compound; symmetry; theory; volume [Å³ per atom]
PbSi7C3Ge5; #160; PET-MAD-S 1.6 (machine-learned potential); 18.1
Cs2PdF3Br; #38; SevenNet-0+D3(BJ) (machine-learned potential); 26.8